Simulation summary

CsLiCdO2 in C2/m; MN12-L (remark: doubtful); directional harmonic mean hole mass ⟨1/mh*⟩⁻¹ 2.371 m0
Li6AsPS2Se6 in Cm; LAK; directional harmonic mean hole mass ⟨1/mh*⟩⁻¹ 1.239 m0
Sr2ZnPBi in P21/m; r²SCAN+SOC; directional harmonic mean hole mass ⟨1/mh*⟩⁻¹ 0.130 m0
W3SeS4Te in Cm; r²SCAN+D3(BJ); directional harmonic mean hole mass ⟨1/mh*⟩⁻¹ 0.789 m0; E_mix (ref. W3S5Te and W3Se5Te, both Cm) -2.771 meV/atom